Computed values

| Crystal | Space group | Case | Method | Remark | Substitution energy E_sub [eV] |
|---|---|---|---|---|---|
| MgCdIn4O8 | C2/m | Pb substituting for In (6-fold site), 1 in 8 | GGA-PBEsol | - | 2.13 |
| Bi₂O₂Te | I4/mmm | As_Te, on 1 of 5 sublattice sites | r2SCAN meta-GGA | - | 1.64 |
| ScGa₃Al₃N₇ | Cm | Zn_Al (site 2 of 3), on 1 of 9 sublattice sites | SOGGA | doubtful: it includes the strain energy of another functional's geometry | 4.30 |
| In₆GaBi | P4/mmm | Sn_In (next to 4 Ga and 8 In), on 1 of 24 sublattice sites | r2SCAN meta-GGA | doubtful: the k-mesh, or the interpolation on it, may be too coarse | 0.48 |
| Rb3OI | Pm-3m | Se substituting for I, 1 in 8 | MACE-MPA-0 (machine-learned potential) | - | 0.10 |
| infinite-layer CaCuO₂ | - | In_Ca, on 1 of 8 sublattice sites | GGA-PBEsol | - | 3.43 |
| Hf₂Ge | I4/mcm | Cr_Ge, on 1 of 8 sublattice sites | HSE06 hybrid DFT | doubtful: it includes the strain energy of another functional's geometry | 3.38 |
| La2Ir3CuP4 | C222 | Mn substituting for Ir (4-fold site), 1 in 9 | PET-OMat-S (machine-learned potential) | - | 0.33 |